DFT results

CaB<sub>5</sub>C<sub>2</sub>N<sub>2</sub>H<sub>3</sub> (Cmc2<sub>1</sub>) by DFT (r2SCAN) -> formation energy -0.60 eV/atom
CaMgAl<sub>2</sub>Si<sub>2</sub>N<sub>6</sub> (Pc) by DFT (r2SCAN) -> bulk modulus 186 GPa
copper magnesium nickel oxide (CuMg<sub>6</sub>Ni<sub>11</sub>O<sub>18</sub>) (P1) by r²SCAN+U -> magnetic moment 0.00 μB/atom
AgCuMgSiTe<sub>3</sub>Se (P1) by hybrid DFT (HSE06) -> computed band gap 1.83 eV
GdLuGaAlO<sub>6</sub> (P2<sub>1</sub>), (100) surface by HSE06, as a correction to r²SCAN (remark: a learned potential puts a cut that couldn't be used 0.15 J/m² lower) -> electron affinity by HSE06 0.54 eV, ionisation energy by HSE06 7.25 eV
strontium hafnium oxide (SrHf<sub>2</sub>O<sub>5</sub>) (Amm2), (010) surface by DFT (r2SCAN) -> ionization potential 5.06 eV
Ag<sub>16</sub>Cd<sub>8</sub>PtGe<sub>7</sub>S<sub>32</sub> (P1) by r²SCANh -> computed band gap 0.71 eV
strontium calcium titanium oxide (SrCaTiO<sub>4</sub>) (Pbcm) by DFT (r2SCAN) -> volume 13.0 Å³/atom
ordered Ta<sub>1.25</sub>Nb<sub>0.75</sub>C (P3m1) by DFT (r2SCAN) -> lowest plasma frequency of any direction 3.26 eV, highest plasma frequency of any direction 3.68 eV, plasma frequency along a 3.26 eV, plasma frequency along b 3.26 eV, plasma frequency along c 3.68 eV, root-mean-square Fermi velocity 5.27 10⁵ m/s
MnNi<sub>15</sub>Cu<sub>4</sub> intermetallic (P-1) by DFT (r2SCAN) (remark: the magnetic order is undecided) -> largest atomic moment 3.62 μB, magnetisation 0.75 T, size of the spin polarisation at Fermi level 65 %, lead of parallel spins over the best other order 3 meV per magnetic atom
strontium calcium lead sulfide (Sr<sub>2</sub>Ca<sub>3</sub>PbS<sub>6</sub>) (C2/m) by r²SCAN+rVV10 -> magnetic moment 0.00 μB/atom
NiPd<sub>4</sub> intermetallic (I4/m) by DFT (r2SCAN) -> shear modulus 55 GPa, Young's modulus 150 GPa